compound; case; theory; remark; result
a-SiO₂ with an OH site density of 4.1 sites/nm²; "reaction [C2H3O2]* + Ru(dmpd)2 → dmpd* + [C2H3O2]Ru(dmpd) (Ru(dmpd)2 = bis(2,4-dimethylpentadienyl)ruthenium) at a full inhibitor layer of acetic acid (bound by AcOH + OH* → C2H3O2* + H2O; 3.4 per nm²), in-plane cell area 1.45 nm²"; optB88-vdW//r2SCAN+rVV10; "not checked against measurements; one patch of a glass that a learned potential made; the by-product is still bonded; the slab has a lower form"; E_rxn (isolated reactants to intermediate, byproduct retained) -0.28 eV
the reaction CuO(cod)* → Cu(cod)* + O* on Cu(111); cod: 1,5-cyclooctadiene; RPBE//rev-vdW-DF2; this method puts whole depositions too far uphill; reaction energy for separately adsorbed reactants and products 0.06 eV
(CH₃)₃CNH₂(a) → (CH₃)₃CNH(a) + H(a) on the Mo(321) facet; -; optB88-vdW//rev-vdW-DF2; not checked against measurements; reaction energy for separately adsorbed reactants and products -1.23 eV
Co(0001) at full monolayer H* coverage on fcc sites; reaction aniline → NHPh* + H* (by N-H scission), in-plane cell area 0.84 nm²; RPBE//r2SCAN+rVV10; not checked against measurements; reaction energy to the adsorbed products, relative to the separated reactants 2.24 eV